Calculations on RaTiO$_3$ (space group R$\bar{3}$) with r²SCANh yield a calculated energy gap of 4.6 eV.

With r2SCAN meta-GGA, we obtain for CaAu4Bi (space group F-43m) a bulk modulus B$_0$ of 101 GPa.

With r2SCAN meta-GGA, we obtain for CaPt$_5$Sn (space group R$\bar{3}$m) a volume per atom of 18 Å3/atom.

Calculations on Ba2MnTaO6 (space group I4/mmm) with r2SCAN meta-GGA yield a largest local moment of 3.25 μ_B, a saturation magnetization of 0.00 T and an energy gain of the FM state over the most stable alternative spin configuration of -12 meV per magnetic atom.

Calculations on LiNiF$_4$ (space group I4$_1$md) with r2SCAN meta-GGA yield a magnetic moment of 0.2 μB/atom.

Calculations on BaSiF$_6$ (barium fluosilicate) (space group Fm$\bar{3}$m) with PBE0 yield a formation energy of -3.7 eV/atom. Measurements on BaSiF6 (R-3m) find a formation enthalpy of -2894 kJ/mol (298 K).

Calculations on the (111) surface of Zr3Zn (space group Pm-3m) with r2SCAN meta-GGA yield a vacuum work function of 4.0 eV.

Calculations on Lu$_3$SeSF$_5$ (space group R3m) with r2SCAN meta-GGA yield a magnetic moment of 0.0 μB/atom.